compound & symmetry & system & measured & functional & remark & result \\
\hline
Mn$_{2}$FeNi & P4/mmm & - & - & MEAM (force field) & - & C$_{11}$ 146.6 GPa; C$_{12}$ 171.8 GPa; C$_{13}$ 138.2 GPa; C$_{33}$ 193.0 GPa; C$_{44}$ 100.7 GPa \\
BaAl$_{2}$SnO$_{6}$ & R32 & at 7.5 GPa & - & WC & doubtful: the gap is so narrow that the bands may be inverted & electron effective mass 0.19 m_e \\
Ga4SbN3 & P-43m & - & - & LAK & doubtful & near-Fermi-level density of states (DOS, window half-width ≈ 0.2 eV) 0.179 states/eV per atom \\
In$_{5}$N$_{2}$Sb$_{3}$ & I-4m2 & - & - & revPBE+D3(BJ) & - & near-Fermi-level density of states (DOS, window half-width ≈ 0.2 eV) 0.369 states/eV per atom \\
La$_{2}$ScAlO$_{6}$ & R-3 & - & - & MACE-MPA-0 (machine-learned potential) & without LO-TO splitting & highest Γ-point phonon frequency 678 cm⁻¹ \\
MgCr2Se4 & Fd-3m & - & - & PBE & - & mass per unit volume 4.748 g/cm3; mean nearest-neighbour (NN) spacing 2.557 Å; length of lattice vector a 10.75 Å; mean Cr-site bond distance (CN = 6) 2.554 Å \\
ZrHfGe$_{2}$ & Pmmn & - & - & PW91 & doubtful: it includes the strain energy of another functional's geometry & formation energy from the elements -0.5 eV atom⁻¹ \\
Hg2ZnTe3 & C2 & +1% uniaxial strain along [001] & - & PBEsol & - & atomic volume 29 Å3/atom \\
ZrSi$_{3}$O$_{8}$ & C2 & - & - & PBE & - & electron effective mass 0.72 m_e \\
Cs$_{2}$IBr & P4/mmm & - & - & PET-MAD-S 1.6 (machine-learned potential) & - & C$_{44}$ 7.17 GPa; polycrystalline Poisson's ratio ν (Hill average) 0.224; polycrystalline P-wave velocity 2.340 km s⁻¹; transverse sound velocity v$_{t}$ of the polycrystalline aggregate 1.396 km s⁻¹; θ$_{D}$ from elastic constants 129.8 K \\
TiGe$_{2}$ (titanium digermanide) & I4/mmm & - & - & PBEsol & doubtful: it includes the strain energy of another functional's geometry & total energy with respect to the Fddd structure 174.6 meV/atom \\
Pb$_{2}$FeNbO$_{6}$ & P4/mmm & -2% uniaxial strain along [001] & unstrained PbNb0.5Fe0.5O3 (alloy, rhombohedral perovskite, R3m): density 8.47 g/cm³ (ceramic, 298 K, X-ray density, X-ray diffraction) & PBE & not the ground state & length of lattice vector a 4.007 Å; lattice parameter c 8.039 Å; mass per unit volume 8.482 g/cm3; mean nearest-neighbour (NN) spacing 2.127 Å; min. Fe–1NN distance 2.003 Å; longest Fe–X distance (X = first-shell neighbor) 2.046 Å \\
ZrCl (zirconium monochloride) & P6$_{3}$mc & - & - & LDA & - & calculated VBM–CBM gap 0.0 eV \\
PtCuAl$_{2}$ & P-3m1 & - & - & PET-MAD-S 1.6 (machine-learned potential) & - & atomic volume 16 Å3/atom \\
Pt$_{2}$InSb & Pmn2$_{1}$ & - & - & PET-OMAD-S (machine-learned potential) & without LO-TO splitting & highest Γ-point phonon frequency 195 cm⁻¹ \\
CaCrSi$_{2}$O$_{7}$ & Cmcm & - & - & PBE+U & - & magnetization M 0.2 μ_B/atom \\